First-principles data

O-site N dopant in amorphous InGaZnO (In/Ga/Zn = 4/1/1), at an O site originally bonded to Ga at 2.07 Å, In at 2.18 Å, In at 2.19 Å, In at 2.20 Å
functional: r2SCAN
remark: a learned potential made the glass; not checked against measurements, and a related check on crystals missed; one site in one model
reaction energy for filling the oxygen vacancy with ½N2 (charge state +2 → -1, Fermi level at the CBM, negative if favorable): 2.28 eV

bilayer of α-In2Se3-type Ga2S3 (fourfold side up) on α-In2Se3-type Ga2S3 (fourfold side down) with its upper layer shifted 5/12 of the cell's long diagonal from AbBcA AcBbA stacking, sites lettered from the bottom, anions in capitals, AbBcA BaCcB is at 1/3
functional: r2SCAN+rVV10
remark: not checked against measurements
relative stacking energy (AbBcA BaCcB set to zero): 8.08 meV per unit cell
van der Waals gap (distance between facing atomic planes): 3.206 angstrom
ΔV (top vacuum − bottom vacuum): 18.0 mV

a-SiO2 with an OH site density of 4.1 sites/nm², HfCl4 adsorbed on a full inhibitor layer of 2,2,6,6-tetramethyl-3,5-heptanedione (enol) (bound by Hthd + OH* → C11H19O2* + H2O; 1.4 per nm²), 1.45 nm² cell
functional: optB88-vdW//r2SCAN+rVV10
remark: not checked against measurements; one patch of a glass that a learned potential made; the reference layer relaxed to a lower form; the slab has a lower form
molecular adsorption energy (negative if bound): -1.10 eV

gaseous WH2Cp2, 10 Pa in 100 Pa of N2
functional: unimolecular rate theory on ωB97M-V//PBE0-D3(BJ)
remark: this method missed its lab check on main-group rates; the fastest channel needs a change of spin, so may be far slower
log10 of the upper-bound overall first-order rate of one-step unimolecular decomposition in s⁻¹ at 100 °C: -4.9
log10 of the upper-bound overall first-order rate of one-step unimolecular decomposition in s⁻¹ at 200 °C: 0.0
log10 of the upper-bound overall first-order rate of one-step unimolecular decomposition in s⁻¹ at 300 °C: 3.2
log10 of the upper-bound overall first-order rate of one-step unimolecular decomposition in s⁻¹ at 400 °C: 5.3
conservative (lower-bound) decomposition temperature, total one-step unimolecular rate of 0.01 s⁻¹: 155 °C

amorphous InGaZnO4, Ga atom (bonded to 4 O; 3.90 Å from the defect) at interstitial H (charge -1; as H on metal; nearest metals In at 1.9 Å, In at 2.0 Å, Zn at 3.3 Å, Zn at 3.3 Å and Ga at 3.3 Å)
functional: r2SCAN
remark: not checked against measurements; a learned potential made the glass; usually not the lowest form at this charge; without the cell's charged background, about 0.2 eV higher per unit of positive charge; with the core hole its sign may differ
ΔEB(Ga 1s, initial state) with respect to the pristine-film Ga average: 0.10 eV
initial-state Ga 1s core-level binding energy shift relative to the same atom in the defect-free structure: 0.08 eV

monocation [Mn(OH)2(H2O)4]⁺ in water solution, octahedral, quintet
functional: ωB97M-V/SMD//B3LYP-D4 with no outer waters
partial charge on Mn from IAO population analysis: 1.69 e
mean IAO partial charge on the OH ligands: -0.58 e
⟨q_IAO⟩ of the H₂O ligands: 0.12 e
IAO charge on the most positive H: 0.437 e
unpaired spin population on the Mn atom: 3.85

interstitial Na atom in hydrogenated amorphous carbon (a-C:H) containing 36 at.% H, charge 0, mean over cells' lowest sites
functional: HSE06 on r2SCAN geometries
remark: not checked against measurements; the glass is a bond-switching model
solution energy relative to an isolated Na atom: -0.28 eV

bare Ir(111), surface Ir atom (bonded to 9 Ir, and to C of the adsorbate; 0.1 Å above the adsorbate-free surface's top heavy atom) beside the adsorbed product of the step GaMe3 → GaMe2* + Me*, coverage 0.98 per nm²
functional: r2SCAN on r2SCAN+rVV10 geometries
remark: the product may have lower forms
Bader atomic charge q(Ir) in the electronic ground state: 0.08 e
Bader charge of Ir with the core hole (hole charge included): -0.11 e

cubic titanium mononitride (#225), free-standing 0.83 nm diameter [100] nanowire, 24 atoms per repeat, as Ti12N12, 300 K, current along the wire
functional: PBEsol on rescaled r2SCAN geometries
remark: not checked against measurements
ballistic conductance at E − EF = -0.2 eV: 6.48 G₀
ballistic conductance at E − EF = -0.1 eV: 7.49 G₀
ballistic conductance at E − EF = +0.1 eV: 7.99 G₀
ballistic conductance at E − EF = +0.2 eV: 7.97 G₀

a-HfO2 with an OH site density of 6.7 sites/nm², reaction MoOF4 → MoOF3* + F*, 1.19 nm² cell, gas at 10 Pa
functional: transition-state theory on optB88-vdW//r2SCAN+rVV10
remark: r2SCAN+rVV10 missed its lab check on sticking probabilities; a higher saddle may lie on the way; one patch of a glass that a learned potential made; other bonds change too
log10(k_rev/s⁻¹) at 250 °C: 7.5

gas-phase reaction MoF6 + NH3 → MoF5(NH2) + HF
functional: ωB97M-V//PBE0-D3(BJ)
remark: not checked against measurements
heat of reaction at 298 K (ΔH, negative if exothermic): 30.5 kJ/mol
Gibbs free energy of reaction at 298 K and 1 bar: 27 kJ/mol
Gibbs free energy of reaction at 500 K and 1 bar: 25 kJ/mol
Gibbs free energy of reaction at 700 K and 1 bar: 22 kJ/mol

bare Ru(0001), reaction Ta(NMe2)5 → C10H29N5Ta* + H* (by C-H scission; Ta(NMe2)5 = pentakis(dimethylamido)tantalum), 1.01 nm² cell
functional: r2SCAN+rVV10
C–H separation at the saddle point for the bond that breaks: 1.49 angstrom
TS imaginary frequency (lower bound): 951 cm⁻¹
ZPE(TS) − ZPE(separated reactants): -0.16 eV

a-Al2O3 with an OH site density of 7.2 sites/nm², bis(ethylcyclopentadienyl)ruthenium adsorbed on a full inhibitor layer of aniline (bound by aniline + OH* → C6H6N* + H2O; 4.5 per nm²), less one molecule per cell,, 1.11 nm² cell, gas at 10 Pa
functional: transition-state theory on r2SCAN+rVV10
remark: not checked against measurements; crowded by its periodic images; one patch of a glass that a learned potential made; the slab has a lower form; with estimated vibrations
log10 θ_mol,eq (fractional, non-reactive) at 250 °C: -8.1

C (Fd-3m), Ga migration by the interstitial mechanism, path: the lowest for long-range travel along one line, charge +1
functional: PBEsol
migration barrier: 3.35 eV

reaction Rh(CH2CHCHCH2)(Cp)* + O* → Rh(cyclo[CCHCHCHCH])(CH2CHCHCH2)* + OH* on Rh(111)
functional: rev-vdW-DF2
transition-state C–H bond length for the bond being broken: 1.38 angstrom
H–O distance in the transition state, forming bond: 1.34 angstrom
ν‡ (magnitude of the imaginary frequency, fixed slab): 1606 cm⁻¹
total net Bader charge of the adsorbed species in the TS geometry: -0.67 e
ZPVE correction to the forward barrier height: -0.16 eV

gas-phase reaction SnH2I⁻ → SnHI + H⁻
functional: ωB97M-V//ωB97X-D3(BJ)
remark: not checked against measurements
fragmentation energy at 0 K: 3.56 eV

isolated F⁰–Cr⁰ atom pair, lowest electronic state found, classical scattering by the repulsive part of the potential, by centre-of-mass energy
functional: scalar-relativistic ωB97M-V
remark: not checked against measurements
momentum-transport cross section for collisions at 100 eV: 2.17 Å²
momentum-transport cross section for collisions at 300 eV: 1.24 Å²
momentum-transport cross section for collisions at 1000 eV: 0.618 Å²
momentum-transport cross section for collisions at 3000 eV: 0.266 Å²

polar orthorhombic ZrO2 whose cation sites are 6.25% La and 3.12% Ti, with 1.56% of the O sites vacant to compensate, stress-free, one quasi-random Zr29La2TiO63 cell, uniform polarization reversal with oxygen crossing the cation planes, through Pbcm
functional: r2SCAN+rVV10
average displacement of the anions with respect to the cations: 0.715 angstrom
path-averaged Z* per anion: -2.02 e

non-crystalline In-Zn oxide of metal composition In:Zn = 5:1, O atom (bonded to 4 In; 3.04 Å from the defect) at interstitial H (charge -1; as a hydroxyl; nearest metals In at 2.7 Å, In at 2.8 Å, In at 2.8 Å, In at 2.8 Å and In at 2.9 Å)
functional: r2SCAN
remark: not checked against measurements; a learned potential made the glass; metals trap two of the electrons, and in HSE06 such forms are almost never as stable as charge +1; includes a lasting rearrangement of the glass; without the cell's charged background, about 0.2 eV higher per unit of positive charge; with the core hole its sign may differ
ΔEB(O 1s, initial state) with respect to the pristine-film O average: 0.22 eV
initial-state O 1s core-level binding energy shift relative to the same atom in the defect-free structure: -0.15 eV

3C-SiC (F-43m), N on C's site
functional: DD-RSH-CAM
remark: a further charge may be stable; this method missed its lab check
most positive stable charge state: 1 e
lowest thermodynamically stable charge state: 0.00 e

the gas-phase reaction RuO4 + SiH3NHSiH3 → RuO3(N(SiH3)2)(OH), second reactant: a molecular model of an imide bridge; surface modeled: silicon nitride
functional: transition-state theory with Eckart tunneling on ωB97M-V//ωB97X-D3(BJ)
remark: not checked against measurements; spin-contaminated; part of the path wasn't followed, so the barrier may be higher
common logarithm of the high-pressure limiting rate coefficient in cm³ molecule⁻¹ s⁻¹ at 100 °C: -33.9
common logarithm of the high-pressure limiting rate coefficient in cm³ molecule⁻¹ s⁻¹ at 200 °C: -29.8
common logarithm of the high-pressure limiting rate coefficient in cm³ molecule⁻¹ s⁻¹ at 300 °C: -27.1
common logarithm of the high-pressure limiting rate coefficient in cm³ molecule⁻¹ s⁻¹ at 400 °C: -25.2

non-crystalline In–Ga–Zn oxide with [In]:[Ga]:[Zn] = 1:2:1, O atom (neighbours Ga at 1.82 Å (which has 4 O), Zn at 1.99 Å (4 O), In at 2.16 Å (4 O); 3.06 Å from the defect) at an O vacancy (charge +1; the missing O was bonded to 1 In and 2 Ga; nearest metals Ga at 1.7 Å, In at 1.8 Å, Ga at 2.8 Å, Zn at 3.3 Å and Ga at 3.4 Å)
functional: HSE06 on r2SCAN geometries
remark: not checked against measurements; a learned potential made the glass; this form is never the stable one in HSE06
¹⁷O isotropic hyperfine coupling constant: -46.2 MHz
smallest-magnitude ¹⁷O A-tensor principal component: -30.9 MHz
intermediate-magnitude ¹⁷O A-tensor principal component: -31.4 MHz
¹⁷O hyperfine coupling Azz (largest-magnitude principal value): -76.4 MHz

cleavage of hydrogen from surface-bound SiHBr, with SiBr and H both staying adsorbed, on TaSi2(10-12) terminated by silicon
functional: harmonic transition-state theory on rev-vdW-DF2
remark: this method missed its lab check on barriers
base-10 logarithm of the per-site reverse rate constant in s⁻¹ at 300 °C and unit coverages: 10.7

a regular Hf-O bond near the interface of monoclinic HfO2(001) on amorphous SiO2, 0.3 Å into the monoclinic HfO2 from interface 1, total charge 0, reaction: Hf-O + H2 → Hf-H + H-O
functional: RPBE
remark: one path at one site in one model; not checked against measurements
energy of the initial state with respect to the neutral site plus free H2: 0.38 eV
apparent activation energy relative to the separated neutral site and gas-phase H2: 2.06 eV
final-state energy relative to the isolated neutral site and gas-phase H2: 1.45 eV

orthorhombic Rh5Ga2As (#55), r2SCAN structure, axes c < a < b
functional: HSE06 + Boltzmann transport with a constant relaxation time
remark: the same calculation in r2SCAN missed its lab check on Hall coefficients for a constant mean free path
ordinary low-field Hall coefficient RH for B ∥ a at 295 K (negative for electrons): 3.48 ×10⁻¹⁰ m³/C
ordinary RH (B ∥ b, B → 0, 295 K): 2.96 ×10⁻¹⁰ m³/C
ordinary weak-field Hall coefficient at 295 K with the field along the c axis (negative for electron-like carriers): 2.52 ×10⁻¹⁰ m³/C
direction-averaged ordinary low-field Hall coefficient RH at 295 K (negative for electrons): 2.99 ×10⁻¹⁰ m³/C

the aqueous cleavage of the Si-N bond of Si(NHSiH3)F2-NHSiH3 (a cluster model of silicon nitride) by HF with H3O⁺, 3 further explicit waters, etchant at 1 mol/L, its parts already together, associative path
functional: LC-ωPBE-D3(BJ)/SMD//B3LYP-D4
remark: this method missed its lab check
G(TS5) − G(separated reactants) for H transfer at 25 °C: -64.0 kJ/mol
relative free energy ΔG of the adduct IM5 at 25 °C (separated reactants taken as zero): -67.2 kJ/mol
Gibbs free energy of TS6 (Si-N bond cleavage) relative to the separated reactants at 25 °C: -15.4 kJ/mol
free energy of the product complex with respect to the isolated reactants at 25 °C: -74.8 kJ/mol

SiHFCl⁺ + Cl + 2e⁻ channel in electron ionization of gaseous SiHFCl2
functional: PBE0-D3(BJ)//ωB97X-D3(BJ)
remark: not checked against measurements
thermochemical reaction threshold ΔE(0 K): 12.90 eV

anatase polymorph of TiO2 with 1 O-site vacancy and substitution of 2 Ti by Er per 8 formula units, lowest arrangement found, stress-free
functional: HSE06 on r2SCAN+rVV10 geometries
remark: the same calculation in r2SCAN+rVV10 missed its lab check; the anatase cell is probably only metastable; the anatase cell is partly reconstructed; these methods wrongly put other TiO2 phases below rutile
relative phase energy E − E(rutile): -83.6 meV per formula unit

α-Ga2O3 (R-3c), Na on Ga's site, charge -2, no free-carrier scattering, 1e20 defects/cm³, averaged over directions
functional: HSE06 (partly with r2SCAN force constants) + T-matrix and Boltzmann transport
remark: the same calculation in r2SCAN missed its lab check on dopants that give free carriers; the defect's scattering is probably a little low
phonon thermal conductivity at 300 K with mean free paths limited to 20 nm by boundary scattering: 5.32 W/(m·K)
phonon thermal conductivity at 300 K with mean free paths limited to 100 nm by boundary scattering: 8.01 W/(m·K)
phonon thermal conductivity at 300 K with mean free paths limited to 1000 nm by boundary scattering: 11.6 W/(m·K)

gaseous CoCl2(py), name: dichloro(pyridine)cobalt
functional: PBE0-D3(BJ)//ωB97X-D3(BJ)
remark: not checked against measurements
ionisation energy (vertical): 8.96 eV
AIE: 8.58 eV
EA_vert: 1.34 eV
adiabatic electron affinity (EA_a): 1.39 eV
VDE of the anion: 1.53 eV

wurtzite AlN (P63mc), Zr on Al's site, neutral, 1 unpaired electron
functional: r2SCAN
remark: the force constants are rough
stretching force constant between zirconium and each of its 2 nearest nitrogen atoms: 8.2 eV/Å²
k_stretch(Zr–N) for the 3rd nearest N: 11.2 eV/Å²
spring constant along the line from zirconium to the 4th closest nitrogen atom: 7.5 eV/Å²

isolated Zr atom on free-standing monolayer 1H-MoS2 with one Nb-for-Mo substitution
functional: RPBE on r2SCAN+rVV10 geometries
remark: the same calculation in r2SCAN+rVV10 missed its lab check; a lower state that displaces an atom of the sheet isn't counted
E_sheet + E_free atom − E_sheet+atom at the most stable site: 3.90 eV
energy at the global minimum site vs. adatom on the pristine sheet: -1.38 eV